Computed values

| crystal | space group | method | result |
|---|---|---|---|
| AgMg2GaTe4 | I-4 | HSE06 | magnetic moment 0.00 μ_B/atom |
| Cu2MgSiSe2S2 | C2 | r2SCAN | computed E_gap 1.68 eV |